Simulation summary

Calculations on B5N2PAs2 (R3m, no. 160) with PET-OMAD-S (machine-learned potential) yield an average volume per atom of 10.0 Å^3/atom.

Calculations on CrTiCoSi (F-43m, no. 216) with PBEsol yield a net magnetic moment μ of 0.25 μ_B/atom.